We ran MACE-MPA-0+D3(BJ) (machine-learned potential) on rhombohedral LaK2RbBr6 (space group R3, No. 146) (remark: without LO-TO splitting) and found that its highest phonon wavenumber at q = 0 (without LO–TO splitting) is 154 cm-1.

We ran GGA-PBEsol on orthorhombic InScN2 (space group Pmmn, No. 59) (-3% uniaxial strain along [001]) and found that its min. optical phonon freq. at Γ (imag. as negative) is 122.8 cm-1, its average lattice thermal conductivity at 300 K is 12.97 W/m·K and its average κL at 300 K (isotopically pure) is 12.98 W/m·K.

When orthorhombic PtSrO3 (space group Cmcm, No. 63) is calculated with r²SCAN, the formation enthalpy is -1.75 eV atom⁻¹.

We ran vdW-DF2 on monoclinic CuSbS (space group C2/m, No. 12) (at 3 GPa) and found that its DOS near EF (about ±0.2 eV) is 0.784 states/eV per atom.

When In2Se (space group P-3m1) (-1.5% biaxial strain in the (11-20) plane) is calculated with r²SCAN (remark: without LO-TO splitting), the highest phonon wavenumber at q = 0 (without LO–TO splitting) is 129 cm-1.

When W4S5Se3 (space group P3m1) (at 0.5 GPa) is calculated with HISS+SOC, the calculated bandgap energy is 0.71 eV.

We ran vdW-DF3-opt1 on tetragonal Zn2AuRu (space group P4/mmm, No. 123) and found that its min. optical phonon freq. at Γ (imag. as negative) is 100.2 cm-1.

We ran HSE12s on monoclinic SnLa4Ge3 (space group Cm, No. 8) (-3% biaxial strain in the (010) plane, other dimensions held) and found that its calculated bandgap energy is 0.00 eV.

When Fe4Al3Si (space group P4/mmm) is calculated with r²SCAN (remark: doubtful: it relaxed to a cell whose proportions differ from the given one's by over 8%; without LO-TO splitting), the highest phonon wavenumber at q = 0 (without LO–TO splitting) is 419 cm-1.

We ran HSE on tetragonal Pt4Cu (space group I4/m, No. 87) (+0.8% biaxial strain in the (001) plane) (remark: without LO-TO splitting) and found that its highest phonon wavenumber at q = 0 (without LO–TO splitting) is 185 cm-1.

In experiments on AlCu2 (γ), the formation enthalpy is -68.9 kJ/mol. When monoclinic AlCu2 (space group P2_1/m, No. 11) is calculated with r²SCAN, the formation enthalpy is -0.19 eV atom⁻¹.

We ran GGA-PBEsol on hexagonal CdBaOS (space group P6_3mc, No. 186) (remark: without LO-TO splitting) and found that its highest phonon wavenumber at q = 0 (without LO–TO splitting) is 511 cm-1.

When tetragonal CdZnBa2 (space group P4/mmm, No. 123) is calculated with r²SCAN, the DOS near EF (about ±0.2 eV) is 0.747 states/eV per atom, the mean magnitude of the group velocity on the Fermi surface is 5.496 10⁵ m/s, the Drude plasma energy ħω_p averaged over directions is 4.594 eV, the Drude ħω_p (ab-plane component) is 4.554 eV, the ωp ∥ c is 4.674 eV and the bulk resistivity × MFP, basal plane is 15.97 10⁻¹⁶ Ω m².

When cubic Cu3CrSe4 (space group P-43m, No. 215) is calculated with r²SCAN, the formation enthalpy is -0.38 eV atom⁻¹.

When orthorhombic PdY2Ge (space group Amm2, No. 38) is calculated with SCAN, the DOS near EF (about ±0.2 eV) is 0.493 states/eV per atom and the mean magnitude of the group velocity on the Fermi surface is 3.616 10⁵ m/s.

We ran optB88-vdW on tetragonal AlGa2Co3 (space group P4/mmm, No. 123) (remark: without LO-TO splitting) and found that its highest phonon wavenumber at q = 0 (without LO–TO splitting) is 353 cm-1.